Simulation summary

With MS1, we obtain for PbY2Si (Amm2) (using the Y2SiGe cell parameters) a density of states N(E) averaged over approximately E_F ± 0.2 eV of 0.425 states/eV per atom and a ⟨v_F⟩ of 5.190 10⁵ m/s.